orthorhombic TbAuAl (Pnma); r2SCAN; G-modulus 49.0 GPa; E-modulus 127 GPa; Poisson ratio 0.29; density 10.2 g/cm³; bulk modulus (K) 102 GPa; elastic anisotropy index Aᵁ 0.27